TASK predicts that an O vacancy with added NH near the interface of amorphous HfO2 on amorphous In2O3 (within non-crystalline HfO2, 5.4 Å from interface no. 1) (remark: one site in one model; shallow levels aren't counted; the passivant doesn't stay bonded at the defect; includes a wider rearrangement of the stack; a more oxidized form may be more stable; its depth differs with its charge) has a lowest-formation-energy charge state with the Fermi level at the valence band edge of amorphous In2O3 of 6 e.